DFT results

According to HSE06 on r²SCAN+rVV10 geometries, a freestanding (100)-oriented monoclinic HfO2 (P21/c) thin film with a thickness of 2 cation layers (bare surfaces) (remark: not checked against measurements; the k-mesh can miss a band edge) has an ionization energy averaged over both surfaces of 8.38 eV, an E_vac − E_CBM averaged over both faces of 3.17 eV and a calculated electronic band gap (counting any surface states) of 5.2 eV.
At the rev-vdW-DF2//r²SCAN+rVV10 level, the reaction Cl(g) + H* → HCl(g) (abstraction by a radical) at a surface Ge atom on Ge(111):H (A = 1.25 nm² per surface cell) (remark: not checked against measurements) shows a reactant adsorption energy (negative if bound) of -1.88 eV, an energy of the separated products relative to the separated reactants of -1.85 eV, an energy of reaction from isolated reactants to adsorbed products, before any product desorbs of -2.06 eV and a desorption energy of the gaseous product of 0.21 eV.
According to HSE06 on r²SCAN geometries, a Ga atom (bonded to 4 O at 1.82 to 1.89 Å) (the lower in coupling of 2 such) in a-InGaZnO (In:Ga:Zn = 1:2:1) (pristine structure from quench run 2) (remark: such values missed their lab check; a learned potential made the glass) has a ⁷¹Ga NMR quadrupolar coupling parameter C_Q of -13.6 MHz.
According to scalar-relativistic r²SCAN, an isolated Na⁰–Pb⁰ atom pair (lowest-energy spin-unrestricted solution found) has an expectation value of the S² operator with the atoms 0.6 Å apart of 0.76, an expectation value of the S² operator with the atoms 0.7 Å apart of 0.76, an expectation value of the S² operator with the atoms 0.8 Å apart of 0.76, an expectation value of the S² operator with the atoms 0.9 Å apart of 0.75, an expectation value of the S² operator with the atoms 1 Å apart of 0.76 and an expectation value of the S² operator with the atoms 1.1 Å apart of 3.75.
At the r²SCAN-D4//ωB97X-D3(BJ) level, the gas-phase dissociation GeMe3(OiPr) → GeMe3 + OiPr (remark: not checked against measurements) shows a 0 K bond dissociation energy of 3.82 eV.
According to B2GP-PLYP-D3(BJ)//ωB97X-D3(BJ), gaseous AlCpMe2 (name: (cyclopentadienyl)dimethylaluminium) (remark: not checked against measurements) has an IP_vert of 8.13 eV and an adiabatic ionisation energy of 7.93 eV.
According to GGA-PBEsol, the band of the bend of SiH bonded to three Si (4 modes per cell) at the reacting site after the step SiH3CH3(g) → SiH2CH3* + H* (at two bonded surface atoms (bare Si and bare Si)) on Si(110) covered with hydrogen except at the reacting site (in-plane cell area of 1.3 nm²) (remark: the product may have lower forms) has a harmonic band position averaged over modes with intensities as weights of 601 1/cm.
According to scalar-relativistic PBE0, an isolated Ne⁰–Sb⁰ atom pair (lowest state found, E(AB) − E(A) − E(B)) (remark: not checked against measurements) has an E_int at R = 1.8 Å of 3.979 eV, an E_int at R = 2 Å of 2.468 eV, an E_int at R = 2.2 Å of 1.376 eV, an E_int at R = 2.4 Å of 0.758 eV, an E_int at R = 2.6 Å of 0.411 eV and an E_int at R = 2.8 Å of 0.218 eV.
At the HISS level, Os on Al's site in α-Al2O3 (R-3c) (net spin 1 μB at charge -4 and 2 μB at charge -5, in a metastable form at charge -4) (remark: one charge is never the lowest (negative U); the same atoms are lower as another defect; an unsure charge correction; such values missed their lab check) shows an energy released on relaxing charge state -4 from the equilibrium geometry of charge state -5 to its own of 1.85 eV, a Huang–Rhys factor for lattice relaxation after the charge-state change -5 → -4, evaluated in charge state -4 of 56, an effective phonon energy ħΩ in charge state -4, along the -4/-5 configuration coordinate of 28 meV, an energy released on relaxing charge state -5 from the equilibrium geometry of charge state -4 to its own of 2.16 eV, a Huang–Rhys factor for lattice relaxation after the charge-state change -4 → -5, evaluated in charge state -5 of 67 and an effective phonon energy ħΩ in charge state -5, along the -4/-5 configuration coordinate of 28 meV.
According to r²SCAN+rVV10, ZrO2 (polar orthorhombic, No. 29) doped with Ba and W on 6.25% and 6.25% of the cation sites respectively (cell and ions relaxed to zero stress, single Zr28Ba2W2O64 SQS cell, single-domain state, 1 along the long axis, 3 along P measured from the fluorite phase) (remark: not checked against measurements; uncertain, as one strain is very soft; functionals disagree widely) has a d33 of -11.0 pm/V.
At the detailed balance with unit sticking on rev-vdW-DF2 level, Rh(acac)(CO)2 on Rh(111) (acac: acetylacetonate) (remark: this method missed its lab check on binding energies) shows a lg(k_des/s⁻¹) at T = 200 °C of -15.3, a lg(k_des/s⁻¹) at T = 300 °C of -9.3 and a lg(k_des/s⁻¹) at T = 400 °C of -5.0.
At the PBEsol + Boltzmann transport with a constant mean free path level, MgCu2-type Al2Sr (Fd-3m) (after r2SCAN structural relaxation) (remark: not checked against measurements) shows a relative resistivity change in a transverse magnetic field (orbital effect, averaged over three axes, B times mean free path of 100 T nm) of 1.4 %, a relative resistivity change in a transverse magnetic field (orbital effect, averaged over three axes, B times mean free path of 1000 T nm) of 45 %, an orbital Δρ∥/ρ0 averaged over three axes at Bℓ = 100 T·nm of 0.54 % and an orbital Δρ∥/ρ0 averaged over three axes at Bℓ = 1000 T·nm of 11 %.
At the BEEF-vdW + harmonic transition-state theory on rescaled rev-vdW-DF2 geometries and vibrations level, outward diffusion of F at the Si-terminated C54-TiSi2(111) surface (axes a < b < c, 1.5 F atoms/nm², from its most stable site up to 2.15 Å deep to that on the surface) (remark: not checked against measurements; the clean surface is partly reconstructed; almost no barrier, so only a formal rate) shows a log₁₀ rate constant (s⁻¹) at 200 °C of 12.7, a log₁₀ rate constant (s⁻¹) at 300 °C of 12.7 and a log₁₀ rate constant (s⁻¹) at 400 °C of 12.7.
According to r²SCAN, tantalum at an interstitial site in 3C-CSi (q = +3) has a Ta–Si distance (3rd to 4th nearest Si atoms) of 2.49 angstrom and a Ta–Si bond-stretching force constant k (3rd–4th closest Si atoms) of 9.9 eV/Å².
According to DD-PBE0, oxygen vacancy (V_O) in amorphous gallium zinc oxide with Ga:Zn = 1:2 (avg. over sites) (remark: a learned potential made the glass; not checked against measurements; in r2SCAN it would probably ionise first at most sites; a larger cell would probably lower r2SCAN's barrier at some sites) has a lowest single-hop vacancy migration barrier, charge 0 of 1.69 eV.
According to optB88-vdW//rev-vdW-DF2, the reaction Ru(EtCp)(dmpd)* → Ru(EtCp)* + dmpd* on Ru(0001) precovered with 0.6 (EtCp) per nm² (1.59 nm² cell, dmpd: 2,4-dimethylpentadienyl) (remark: the same calculation in rev-vdW-DF2 missed its lab check on clean surfaces' barriers; only an estimate, as no saddle converged) has a transition-state energy relative to the adsorbed reactant of 0.86 eV.
At the PBE0-D3(BJ)//ωB97X-D3(BJ) level, gaseous AlH(NiPr2) (name: (diisopropylamido)hydridoaluminium) (remark: not checked against measurements) shows an IP_vert of 7.22 eV, an adiabatic ionisation energy of 5.88 eV, a VEA of 0.54 eV, an adiabatic EA of 1.03 eV and an E(neutral) − E(anion) at the anion's equilibrium geometry of 1.31 eV.
According to scalar-relativistic PBE0, an isolated pair of neutral Br and Rh atoms (lowest electronic state found, head-on collision, by centre-of-mass energy) (remark: not checked against measurements) has a closest-approach distance at 1 eV of 1.793 angstrom, a closest-approach distance at 3 eV of 1.718 angstrom, a closest-approach distance at 10 eV of 1.565 angstrom, a closest-approach distance at 30 eV of 1.367 angstrom, a closest-approach distance at 100 eV of 1.120 angstrom and a closest-approach distance at 300 eV of 0.892 angstrom.
According to ωB97M-V//ωB97X-D3(BJ), the gas-phase dissociation Mo(CO)4(NMe3) → Mo(CO)4 + NMe3 (remark: not checked against measurements) has a 0 K bond dissociation energy of 1.38 eV.
According to LAK on r²SCAN geometries, an O atom (bonded to 2 In and 2 Zn; 3.36 Å from the defect) at interstitial H (charge +1; as a hydroxyl; nearest metals Zn at 2.5 Å, Zn at 2.7 Å, Zn at 2.8 Å, In at 2.9 Å and Ga at 3.6 Å) in amorphous In-Ga-Zn oxide (In:Ga:Zn = 4:2:3) (remark: such values missed their lab check; a learned potential made the glass) has a ¹⁷O quadrupole coupling C_Q (eQV_zz/h) of 3.57 MHz.
According to r²SCAN on r²SCAN+rVV10 geometries, an N atom (in C8H25N4Zr; bonded to 2 C and Zr, and to Ga of the surface) of reacted Zr(NMe2)4 (turned into C8H25N4Zr (with H from the slab, on Ga and O)) on amorphous InGaZnO4 surface with OH at an areal density of 6.9 nm⁻² (0.86 nm⁻² coverage) (remark: one small patch, and a learned potential made the glass; the surface is metastable, as it has a lower form; other products may be lower) has a Q_Bader of N (ground state) of -1.26 e, a q_Bader(N) with the core hole (hole charge included) of -1.20 e and an adsorbate Bader electron gain in the core-hole state (overstates charge transfer) of 0.25.
According to DFT-LDA, polar orthorhombic (Pca21) Hf0.5Zr0.5O2 with Si on 3.12% of the cation sites (zero pressure, one Zr16Hf15SiO64 SQS) (remark: not checked against measurements) has a cell length a of 5.191 angstrom, a b-axis lattice constant of 4.980 angstrom and a c-axis lattice constant of 5.011 angstrom.
At the RPBE on rescaled r²SCAN geometries level, a free-standing (111) slab, 0.91 nm thick, of Mo (Im-3m) (10 monolayers) shows an electronic density of states at the Fermi energy, N(EF) of 0.805 states/(eV atom).
According to HSE06-D3(BJ)//r²SCAN+rVV10, butanoic acid adsorbed on SiOCH model surface of methylated a-SiO2 (2.8 Si-CH3/nm², 1.4 OH/nm²) (A = 1.45 nm² per cell) (remark: not checked against measurements; one patch of a glass that a learned potential made; the slab may have a lower form) has a molecular adsorption energy (negative if bound) of -1.00 eV.
At the HSE06 ΔSCF on r²SCAN+rVV10 geometries level, a Ga atom (bonded to 3 N of the surface) of reacted GaMe3 (split into Ga (on N) and 3 × CH3 (on Si)) on beta-Si3N4 (0001) (clean surface) (0.67 nm⁻² coverage) (remark: not checked against measurements; the surface is metastable, as it has a lower form; other products may be lower) shows a Ga 2p3/2 binding energy shift relative to Ga bonded to 3 C in gas-phase trimethylgallium of 0.85 eV.
According to HSE, a near-interfacial O vacancy with incorporated hydrogen and fluorine in the all-amorphous SiO2/InGaZnO4 heterostructure (model no. 2) (a-SiO2 side of interface 1, d = 1.7 Å) (remark: one site in one model; includes a wider rearrangement of the stack; the defect moves or rebonds away from this site; not checked against measurements) has a reaction energy of passivation referenced to H2 and F2 molecules (exothermic < 0), Fermi level at amorphous InGaZnO4 mid-gap of -4.90 eV and a passivation reaction energy (negative if exothermic) from HF (Fermi level at mid-gap of amorphous InGaZnO4) of -2.00 eV.
According to ωB97X-D3(BJ), gaseous GaMeF2 (name: difluoro(methyl)gallium) has a d(Ga–C) of 1.935 angstrom, a Ga–F distance (center to ligand) of 1.752 angstrom, a C-Ga-F bond angle (min.) of 124 deg, a widest C–Ga–F angle of 125 deg and a F–Ga–F angle of 110 deg.
At the HSE level, a chlorine-on-nitrogen substitution in wurtzite AlN (P63mc) (lowest-energy configuration for each charge state) (remark: not checked against measurements) shows a lowest principal elastic dipole moment at charge 0 (positive sign: defect expands the lattice) of 12.0 eV, a middle principal value of the elastic dipole tensor Pij at q = 0 (positive = expands the crystal) of 12.0 eV and a highest principal component of the elastic dipole tensor, P_max (charge state 0, positive for expansion of the host) of 24.9 eV.
According to r²SCAN+rVV10, a surface Ir atom (bonded to 9 Ir, and to N of the adsorbate; 1.1 Å below the adsorbate-free surface's top heavy atom) beside intact adsorbed trisilylamine on Ir(111), with a quarter layer of O in fcc hollows (2×2) (coverage 0.98 per nm²) (remark: at best metastable, as a reacted form is lower) has a shortest Ir–Ir bond length of 2.73 angstrom, a longest Ir–Ir bond of 2.80 angstrom and an Ir–N bond length to the adsorbate of 2.37 angstrom.
At the DD-RSH-CAM level, a tin-on-hafnium substitution in CdI2-type HfS2 shows an E_ZPL (hole capture, initial charge -1) of 1.72 eV, a relaxation energy E_rel (hole capture, initial charge -1) of 0.32 eV, an average phonon energy for hole capture in charge state -1 of 34 meV, a lower bound on the Huang–Rhys factor S for hole capture in charge state -1 of 9.4, a classical barrier for nonradiative hole capture in charge state -1 of 1.55 eV and an Eem (radiative h⁺ capture, initial charge -1) of 1.40 eV.
At the r²SCAN on PBEsol geometries level, amorphous Ti54Si36N10 (melt-quenched) (remark: a learned potential made the glass) shows an approximate Ti contribution to the projected density of states at the Fermi level of 94 %, an approximate Si contribution to the projected density of states at the Fermi level of 5 % and an approximate N contribution to the projected density of states at the Fermi level of 1 %.
According to PBE0-D3(BJ)//ωB97X-D3(BJ), the gas-phase dissociative ionization e⁻ + SnH2(OMe2) → SnH2 + Me2O⁺ + 2 e⁻ (remark: not checked against measurements) has a reaction threshold energy from thermochemistry at 0 K of 10.21 eV.